Compound	Symmetry	Case	Method	Remark	Three-axis-averaged transverse orbital Δρ/ρ(0) at Bℓ = 100 T nm (ℓ the mean free path) [%]	Three-axis-averaged transverse orbital Δρ/ρ(0) at Bℓ = 1000 T nm (ℓ the mean free path) [%]	Longitudinal Lorentz-force magnetoresistance Δρ/ρ_0 (three-axis mean, B × mean free path = 100 T nm) [%]	Longitudinal Lorentz-force magnetoresistance Δρ/ρ_0 (three-axis mean, B × mean free path = 1000 T nm) [%]
orthorhombic TiRuSi	Ima2, no. 46	r²SCAN geometry, c < a < b setting	r2SCAN + Boltzmann transport with a constant mean free path	not checked against measurements	1.7	40	0.63	13
Mg3In	P63/mmc	r2SCAN structure	LAK + Boltzmann transport with a constant mean free path	not checked against measurements	5.0	86	2.6	31
LaIn3	Pm-3m	r2SCAN structure	PBEsol + Boltzmann transport with a constant mean free path	not checked against measurements	2.3	46	1.6	26
Ta5Ge3	I4/mcm	r2SCAN structure	r2SCAN + Boltzmann transport with a constant mean free path	not checked against measurements	4.8	81	2.4	35
tetragonal BaPd2P2	P4/mmm, no. 123	r2SCAN-relaxed structure	r2SCAN + Boltzmann transport with a constant mean free path	not checked against measurements	0.39	12	0.10	2.2
Sb	Pm-3m	r2SCAN structure	HSE06 + Boltzmann transport with a constant mean free path	not checked against measurements; without dispersion, so weakly bound layers or chains may lie too far apart; the lattice has imaginary phonons at 295 K in one or more functionals	0.93	24	0.17	4.2
hcp Ca	P63/mmc	r2SCAN structure	HSE06 + Boltzmann transport with a constant mean free path	not checked against measurements	3.3	78	1.7	35
jacutingaite (HgPt2Se3)	-	r2SCAN-relaxed structure	PBEsol + Boltzmann transport with a constant mean free path	not checked against measurements	9.1	240	3.7	37